Simulation summary

| crystal | symmetry | system | functional | remark | result |
|---|---|---|---|---|---|
| clean (111) surface of palladium | - | surface Pd atom (bonded to 9 Pd, and to C of the adsorbate; 0.1 Å above the adsorbate-free surface's top heavy atom; one of 5 alike) beside reacted W(CO)6 (split into C5O5W (on Pd) and CO (on Pd)), 0.95 nm⁻² coverage | r2SCAN+rVV10 | other products may be lower | shortest Pd-Pd bond distance 2.72 Å; d_max(Pd–Pd) 2.84 Å; interatomic distance of the Pd-C bond (substrate to adsorbate) 2.05 Å |
| amorphous phase of GeS2 | - | reaction Ge-S + HBr → Ge-Br + H-S of one molecule with one Ge-S bond, representative scissile bond of 2.21 Å, attacked Ge center 4-fold coordinated by S, departing S 2-fold by Ge with a bond angle of 98° | r2SCAN+rVV10 | a learned potential made the glass; leaves out any barrier to the bond's final parting | calculated band gap E_g at Γ for the transition structure 1.50 eV |
| gas-phase reaction GaBr3(py) → GaBr3 + pyridine | - | py: pyridine | a collision-limit estimate on ωB97M-V//PBE0-D3(BJ) | not checked against measurements | log10 of the upper limit to the high-pressure-limit rate constant (s⁻¹) at 200 °C 3.5; log10 of the upper limit to the high-pressure-limit rate constant (s⁻¹) at 300 °C 6.1; log10 of the upper limit to the high-pressure-limit rate constant (s⁻¹) at 400 °C 7.9 |
| rutile TiO2 | P42/mnm | Ni on Ti's site, net spin 2 μB at charge +2 and 1 μB at charge +1 | HISS | the same atoms are lower as another defect; the spin is unsure; one charge is never the lowest (negative U); depends on the cell's size; the host itself traps this carrier about as well; this method missed its lab check | ε(+2/+1) − E_v 0.93 eV; E_c − ε(+2/+1) 3.22 eV |
| Mo2C (molybdenum hemicarbide) | Pbcn | cleavage along the (010) plane, ζ-Fe2N-type (a < c < b), cut across an interplanar spacing of 1.54 Å, both surfaces exposing Mo and C | r2SCAN+rVV10 on r2SCAN geometries | not checked against measurements; r2SCAN probably overstates the clean faces' magnetism | work of cleavage into two relaxed (1×1) surfaces 6.88 J/m2; ideal work of separation W_sep to create two unrelaxed surfaces 8.02 J/m2; maximum traction under rigid separation (estimated at the r2SCAN peak-traction opening) 49.4 GPa |
| V_O defect in the interface region of HfO2 on Ge(001) | - | 1.1 Å into the amorphous HfO2 from interface 2, the lower (001) face of Ge against HfO2, at a site bonded to 1 Ge + 1 Hf | HSE | one site in one model; includes a wider rearrangement of the stack; a nearby site is lower; a lower state of another sort isn't counted; not converged with the cell's size; this method missed its lab check | Hubbard U of the defect level, U_eff, with q = -1 as the middle charge state -0.52 eV |
| free-standing (001) slab of monoclinic (P21/c) HfO2 with 6 cation layers | - | 2x1 cell, bare film, Nd-doped at 2 Hf sites with 1 O vacancy, cell area 53 Å², dopants in the 2nd cation layer | r2SCAN+rVV10 | not checked against measurements; the k-mesh can miss a band edge; 4f levels left out | dopant-side surface ionization potential 6.38 eV; ionization energy I of the face farther from the dopants 7.41 eV; χ (dopant-side surface) 2.70 eV; far-side electron affinity 3.72 eV; calculated E_gap (counting any surface states) 3.68 eV |
| (101) surface of α-cristobalite SiO2 with 4.9 Q³ silanols per nm² | - | reaction O-AlCl2* + N2H4 → O-AlCl(NHNH2)* + HCl (co-reactant's ligand exchange; following O-H* + AlCl3 → O-AlCl2* + HCl; the grafted Al is bonded to one O and one OH of the surface), simulation cell of area 1.63 nm² | RPBE//r2SCAN+rVV10 | r2SCAN+rVV10 missed its lab check on barriers; the products lie above the transition state; the saddle covers only part of the step | forward barrier from the adsorbed state 1.52 eV; TS energy relative to isolated reactants 0.64 eV; maximum rise in energy from any state to a later one on the full reaction and desorption profile 1.68 eV |
| amorphous In-Ga-Zn oxide (In:Ga:Zn = 1:2:1) | - | O atom (bonded to 2 In, 1 Ga and 1 Zn; 3.54 Å from the defect) at interstitial H (charge -1; as H on metal; nearest metals Ga at 1.6 Å, Ga at 2.7 Å, Zn at 2.7 Å, Zn at 3.0 Å and Zn at 3.3 Å) | LAK on r2SCAN geometries | such values missed their lab check; a learned potential made the glass; usually not the lowest form at this charge | nuclear quadrupole coupling constant C_Q of ¹⁷O 4.15 MHz |
| monoclinic zirconium(IV) oxide | - | Sc_Zr-Cl_O complex, charge -1, spin 1/2, on the O site with 3 Zr at a mean 2.09 Å, about C1 symmetry, nucleus: Zr with 7 O at 2.05 to 2.30 Å, 3.29 Å from the atom with the most spin | HSE | hardly checked against measurements for such a metal; much of the isotropic part may be the PAW potential's error; the isotropic part is numerically unsure by about 3 MHz; the orbital term is left out, and may be large; the isotropic part lacks core polarization | ⁹¹Zr Fermi contact term A_iso 5.79 MHz |
| gaseous Cu(nacnac)(PF3) | - | name: (N,N'-dimethyl-2,4-pentanediiminato)(trifluorophosphine)copper | G0W0@ωB97X-D3(BJ)//ωB97X-D3(BJ) | not checked against measurements | IE of occupied level 25, numbered from the top with degenerate levels merged 18.1 eV; IE of occupied level 26, numbered from the top with degenerate levels merged 18.7 eV; IE of occupied level 27, numbered from the top with degenerate levels merged 19.5 eV; IE of occupied level 28, numbered from the top with degenerate levels merged 21.0 eV; IE of occupied level 29, numbered from the top with degenerate levels merged 21.9 eV; IE of occupied level 30, numbered from the top with degenerate levels merged 22.4 eV |
| hafnon (hafnium(IV) silicate) | - | Ti_Hf-La_Hf complex, charge +1, spin 1, about C1 symmetry, nucleus: Ti with 7 O at 1.91 to 2.10 Å, part of the defect, 3.03 Å from the atom with the most spin | r2SCAN on HSE06 geometries | transition-metal guests' couplings missed their lab check; in a test radical the isotropic part was over 25% off the all-electron value | ⁴⁷Ti Fermi contact term a_iso 0.15 MHz; dipolar hyperfine constant T for ⁴⁷Ti (A∥ = a_iso + 2T) 0.02 MHz |